First-principles data

With DFT (r2SCAN), we obtain for a substitutional Pd impurity at the Fe site (Pd(Fe)) (next to 8 Fe) in D03 Fe3Ga in Fm-3m (1 out of 24) a near-Fermi-level density of states (DOS, window half-width ≈ 0.4 eV) of 0.759 states/eV per atom, a spin polarisation near the Fermi level of -56.88 %, a net μ_spin per cell of 59.59 Bohr magnetons and a maximum local spin moment of 2.770 Bohr magnetons.
With DFT (PBEsol), we obtain for a neutral Cu vacancy defect (Vac(Cu)) (next to 4 Cu, 4 Ga and 4 Pd) in Pd3Cu3Ga2 in Pmmm (32 atoms per supercell) a near-Fermi-level density of states (DOS, window half-width ≈ 0.4 eV) of 0.279 states/eV per atom.